DFT results

clean Ru(0001) surface versus an a-SiO₂ surface with 4.1 OH groups per nm², initial uptake of (ethylcyclopentadienyl)(pyrrolyl)ruthenium after the inhibitor bis(dimethylamino)dimethylsilane (100 Pa; a layer with a one-molecule gap in each cell wherever it stays), P_prec = 10 Pa by transition-state theory on optB88-vdW//r2SCAN+rVV10 (no better than guessing on published processes) (remark: r2SCAN+rVV10 missed its lab check on sticking probabilities; first steps on ideal surfaces, not a film's selectivity; one patch of a glass that a learned potential made; the slab has a lower form; this approach missed its lab check on selectivity; uptake on Ru(0001) is rough; uptake on SiO2 is rough) => log10 of the uptake rate on Ru(0001) over that on SiO2 (350 °C) 3.6